Simulation summary

[DFT-r2SCAN] ZnPtV2O8 (space group Pmma): crystallographic density D_x = 5.55 g/cc, decomposition energy (negative if stable) = 55 meV atom⁻¹, E_coh = 5.12 eV/atom
[DFT-r2SCAN] CsRb4F5 (space group I4/m): E_ST (hole) = 0.99 eV, ε_STH − ε_VBM = 4.08 eV
[DFT-r2SCAN] ThIr2Si2 (space group I4/mmm): V/N = 17.1 Å^3/atom
[DFT-r2SCAN] Mg2Zr5C4N2 (space group R-3m): formation energy per atom = -1.08 eV/atom
[r²SCAN+U, at the ground state's structure] K4NaAlO4 (space group I222): estimated depth of the Eu²⁺ 5d level below the conduction band minimum = 0.96 eV
[rev-vdW-DF2] SnCl2F2(001) surface (space group I4/mmm): surface energy per unit area = 0.07 J m⁻²
[DFT-r2SCAN] Ta2RuPdSn2 (space group P-4m2): formation energy per atom = -0.30 eV/atom
[r²SCAN+rVV10] La2RuIr (space group I4/mmm), without spin polarization: V/N = 22.3 Å^3/atom